Simulation summary

## H-terminated Si(111) (one H per top Si atom) with 0.9 H per nm² replaced by I, reaction H(surface) + HI(g) → I(surface) + H2(g), 1.15 nm² surface cell
rev-vdW-DF2//r2SCAN+rVV10 results
remark: r2SCAN+rVV10 missed its lab check on metals
ΔE_r averaged over coverage from 0 to this value: -1.00 eV

## substitutional Hf on the S site in freestanding 2H-WS2 monolayer
rev-vdW-DF2 results
remark: a lower bound, as the guest's own compounds aren't counted; not checked against measurements
neutral defect formation energy under W-rich conditions, with μ_Hf referenced to hcp Hf: 2.04 eV
neutral defect formation energy under S-rich conditions, with μ_Hf referenced to hcp Hf: 3.28 eV

## I atom transfer from adsorbed SiFI3 to the Si-terminated Mo3Si(110) surface, leaving SiFI2*
RPBE//rev-vdW-DF2 results
remark: not checked against measurements
surface reaction energy ΔE, each adsorbate in its own cell: -0.67 eV

## gaseous Mo(CO)(N2), name: carbonyl(dinitrogen)molybdenum
B2GP-PLYP-D3(BJ)//ωB97X-D3(BJ) results
remark: the singlet is spin-contaminated, so the true gap may differ much; a ground state's spin is unsure
singlet–quintet electronic energy gap, E(singlet) − E(quintet): 0.04 eV

## monoclinic HfO2, oxygen vacancy paired with tin on the hafnium site, O site surrounded by 3 Hf atoms averaging 2.08 Å away, m_tot(q = 0) = 0 μB, m_tot(q = -1) = 1 μB
HSE06 results
remark: the host also self-traps holes; such energies were too low in their lab check
vertical emission energy for radiative capture of a hole by the defect in charge state -1: 3.74 eV
vertical absorption energy for exciting a valence band electron to the defect at charge 0: 5.71 eV

## layered hexagonal GaN doped with 25 cat% Sc, held flat, lattice-matched in plane to wurtzite (0001), biaxially strained by +3%, one SQS supercell (Ga36Sc12N48)
LDA results
remark: not checked against measurements
ΔE relative to the wurtzite film: 224.3 meV per formula unit

## LuTl3 (Pm-3m), r2SCAN structure
LAK results
ρ₀ × λ, isotropic constant electron mean free path: 10.7 ×10⁻¹⁶ Ω m²

## reaction Ti(CH3CH(CH3)O)4* → Ti(CH3CH(CH3)O)3(CH3C(CH3)O)* + H* on Al-terminated γ-TiAl(110)
RPBE//rev-vdW-DF2 results
transition-state energy relative to the adsorbed reactant: 1.73 eV
transition-state level on the energy profile, with the gas-phase reactant as zero: 1.19 eV

## gaseous MoCl4(OEt), name: tetrachloro(ethoxo)molybdenum
PBE0-D3(BJ)//ωB97X-D3(BJ) results
remark: not checked against measurements
vertical IE: 8.77 eV
electron affinity at the fixed neutral geometry: 3.00 eV
adiabatic electron affinity (AEA): 3.52 eV
VDE (anion): 3.81 eV

## gallium arsenide GaAs, ruthenium on the gallium site, q = +1, defect density 1×10²⁰ cm⁻³, without phonon-carrier scattering
r2SCAN + T-matrix and Boltzmann transport results
remark: this method missed its lab check on dopants that give free carriers; the defect's scattering is probably a little low
lattice thermal conductivity at 300 K with defect scattering from force-constant changes only: 36.1 W/(m·K)

## formation of MoCl5(g) from 1/2 Mo2Cl10(s), crystal of discrete molecules packed in P-1, 1 f.u. in the primitive cell
rev-vdW-DF2 results
remark: this method missed its lab check on differences between like compounds; probably too high, as the crystal has no thermal expansion or disorder; the crystal has an imaginary mode; the crystal's vibrations may need more k-points; the crystal's electronic state is unsure
molar sublimation entropy Δ_subS_m(298 K, 1 bar): 191 J/(mol K)

## Rh(chd) adsorbed on Rh(111), chd: 1,3-cyclohexadiene
r2SCAN+rVV10//rev-vdW-DF2 results
remark: the same calculation in rev-vdW-DF2 missed its lab check; the slab's lower magnetic state isn't used
formation energy relative to Rh(s), CH4(g) and H2(g): 6.17 eV

## 4H-SiC, oxygen on the carbon site, 4H stacking, hexagonal C position, uncharged defect, O relaxed off-centre, orientation-averaged
r2SCAN + T-matrix and Boltzmann transport results
remark: this method missed its lab check; rough, as a distortion around the defect is nearly unstable
κ_L at 300 K with 1 × 10¹⁷ defects/cm³: 425 W/(m·K)
lattice component of the thermal conductivity at 300 K with 1 × 10¹⁸ defects per cm³: 400 W/(m·K)
k_L (300 K, defect conc. 1e19 cm⁻³): 292 W/(m·K)
k_ph (300 K, defect conc. 1e20 cm⁻³): 115 W/(m·K)

## the reaction NbI5(g) + 17/3 SiH4(g) → NbSi2(s) + 2/3 SiHI3(g) + 3 SiH3I(g) + 13/2 H2(g)
rev-vdW-DF2 results
remark: this method missed its lab check, putting depositions too far uphill
ΔE_el for the reaction: -2.05 eV
Gibbs free energy of reaction at 200 °C and 1 bar partial pressure of each gas: -4.10 eV
Gibbs free energy of reaction at 300 °C and 1 bar partial pressure of each gas: -4.49 eV
Gibbs free energy of reaction at 400 °C and 1 bar partial pressure of each gas: -4.89 eV

## niobium nitride Nb2N (P-31m, no. 162), cobalt diffusing by the vacancy mechanism, occupying the Nb lattice site, associated with a missing Nb atom
PBEsol on r2SCAN geometries results
remark: not checked against measurements; a lower path may be missing; activation energies built on it missed their lab check
in-plane migration barrier, (001) plane: 2.82 eV
upper bound on the 3D migration barrier: 3.22 eV
E_saddle,max (solute hops) − E_min (solute–vacancy pair): 2.16 eV

## aqueous cleavage of the Si-O bond of Si(OSiH3)2(CH3)-OSiH3 (a cluster model of a low-k organosilicate) by HO2⁻ (keeping its O-O bond), 3 additional explicit water molecules, 1 M etchant, associative mechanism
LC-ωPBE-D3(BJ)/SMD//B3LYP-D4 results
remark: this method missed its lab check
ΔG_RC relative to isolated reactants (T = 25 °C): 29.1 kJ mol⁻¹
activation free energy from the separated reactants to the first transition state (Si–O bond formation) at 25 °C: 50.0 kJ mol⁻¹
ΔG(INT) vs. separated reactants (adduct, 25 °C): 25.8 kJ mol⁻¹
Gibbs energy of the Si–O cleavage transition state (TS2) at 25 °C measured from the reactants at infinite separation: 63.5 kJ mol⁻¹
ΔG of the product complex vs. separated reactants (25 °C): 26.0 kJ mol⁻¹